Simulation summary

compound; symmetry; case; method; remark; a_iso(⁹¹Zr) [MHz]
HfZrO4; Pc; C on O's site next to W on Hf's site, polar orthorhombic phase, Hf and Zr in alternate (001) planes, charge -1, spin 1/2, on the O site with 1 Hf and 2 Zr at a mean 2.11 Å, about C1 symmetry, nucleus: Zr with 6 O at 2.10 to 2.28 Å and 1 C at 2.15 Å, 3.53 Å from the atom with the most spin; DD-PBE0 on HSE06 geometries; "hardly checked against measurements for such a metal; the isotropic part is numerically unsure by about 3 MHz; the isotropic part lacks core polarization"; 7.57
monoclinic ZrO2; -; C_O-Al_Zr complex, charge 0, spin 1/2, on the O site with 3 Zr at a mean 2.09 Å, about C1 symmetry, nucleus: Zr with 7 O at 2.06 to 2.29 Å and 1 C at 2.78 Å, 2.78 Å from the atom with the most spin; DD-PBE0 on HSE06 geometries; "this charge is never the stable one; the isotropic part is numerically unsure by about 3 MHz; the isotropic part lacks core polarization"; 12.1